## orthorhombic Hf2ZrTiO8 (C222), ε_biax = +3.6% in the (001) plane, all other strains zero
r2SCAN+D3(BJ) results
calculated band gap: 3.26 eV

## B1 SrO
MS2 results
remark: doubtful: it includes the strain energy of another functional's geometry
energy relative to the P63/mmc structure: -87.84 meV/atom

## NiAs-type MoN
r2SCAN+rVV10 results
density of states within about 0.2 eV of the Fermi level: 0.443 states/eV per atom
mean Fermi velocity: 7.417 10⁵ m/s

## CuCo2O4 spinel
DFT-PBE results
magnetic moment: 0.14 μB/atom